restructured fluorinated hexagonal-La2O3(0001) slab with F, after exchanging 2.5 O per nm² for 2 F each, 1.20 nm² cell by r2SCAN+rVV10 (remark: a rebuilt layer, which a real surface needn't reach; from a provisional projection) -> mean ICOHP before surface modification of the La–F and La–O backbonds that stay unbroken (surface La that binds 1 of the added F atoms) -3.05 eV, mean back-bond ICOHP after the modification step for surface lanthanum bearing 1 added F (intact bonds to fluorine and oxygen only) -3.36 eV